Simulation summary

Compound  System  Functional  Integrated spin density summed over all Hf sites [electrons]  Integrated spin density summed over all O sites [electrons]  Integrated spin density summed over all Si sites [electrons]
monoclinic hafnium oxide  Si substituting for Hf neighboring a vacancy on the Hf sublattice, q = -3, S = 1/2, approximately C1 symmetry  r2SCAN on HSE06 geometries  -0.03  1.03  0.00